| Crystal | System | Functional | Remark | a [Å] | b [Å] | c-axis lattice constant [Å] |
|---|---|---|---|---|---|---|
| polar orthorhombic (Pca21) ZrO2 with Al on 6.25% of the cation sites and Ta on 6.25% of the cation sites | (001) film at 0% biaxial strain, one quasi-random Zr28Al2Ta2O64 cell | r²SCAN+rVV10 | not checked against measurements | 5.273 | 5.019 | 5.057 |
| polar orthorhombic Hf$_{0.5}$Zr$_{0.5}$O$_2$ (space group 29) with cation-site Sc at 6.25% and compensating O vacancies on 1.56% of the O sublattice | (001) film, -1% epitaxial strain, one Hf$_{15}$Zr$_{15}$Sc$_2$O$_{63}$ SQS supercell | DFT-PBEsol | not checked against measurements | 5.181 | 4.984 | 5.100 |